First-principles data

Q: What does r2SCAN+rVV10 give for Bi$_3$Sb$_2$Te$_2$ (space group C2/m)?
A: The ρ is 7.68 g/cc, the decomposition energy ΔE$_d$ (compound minus competing phases) is 100 meV per atom, the cohesive energy per atom is 2.64 eV per atom and the DOS at E$_F$ is 0.25 per eV per atom.

Q: What does r2SCAN give for AlFeIrTi (space group F-43m)?
A: The ρ is 10.20 g/cc, the decomposition energy ΔE$_d$ (compound minus competing phases) is -61 meV per atom and the cohesive energy per atom is 5.81 eV per atom.

Task: estimate the r2SCAN result for AgAu$_5$In$_2$Pd$_{10}$Sn$_2$ (space group C2/m).
Answer: ρ 13.15 g/cc, decomposition energy ΔE$_d$ (compound minus competing phases) 19 meV per atom, cohesive energy per atom 4.00 eV per atom and DOS at E$_F$ 0.18 per eV per atom

Q: What does r2SCAN give for HgInS$_2$ (space group R-3m)?
A: The ρ is 7.29 g/cc, the decomposition energy ΔE$_d$ (compound minus competing phases) is 136 meV per atom, the cohesive energy per atom is 2.62 eV per atom and the DOS at E$_F$ is 0.24 per eV per atom.

Task: estimate the r2SCAN+rVV10 result for ordered In$_{0.25}$Ga$_{0.75}$Sb$_{0.5}$As$_{0.5}$ (space group P2$_1$).
Answer: ρ 5.59 g/cc, decomposition energy ΔE$_d$ (compound minus competing phases) 43 meV per atom and cohesive energy per atom 3.21 eV per atom

Task: estimate the r2SCAN result for ordered LiHf$_{0.5}$Zr$_{0.5}$CoSi (space group P-4m2).
Answer: ρ 7.33 g/cc, decomposition energy ΔE$_d$ (compound minus competing phases) 69 meV per atom and cohesive energy per atom 4.79 eV per atom

Task: estimate the r2SCAN result for Mg3CdO4 (space group I4/mmm).
Answer: ρ 4.97 g/cc, decomposition energy ΔE$_d$ (compound minus competing phases) 105 meV per atom and cohesive energy per atom 4.64 eV per atom

Q: What does r2SCAN give for C$_2$KSb (space group Immm)?
A: The ρ is 3.47 g/cc, the decomposition energy ΔE$_d$ (compound minus competing phases) is 40 meV per atom, the cohesive energy per atom is 4.91 eV per atom and the DOS at E$_F$ is 0.17 per eV per atom.